Simulation summary

A neutral He_i center in Hf4SiN3 [P6_3/mmc, No. 194] (periodic cell with 64 atoms) was studied in r²SCAN, where its largest atomic shift in the host crystal equals 0.357 Å.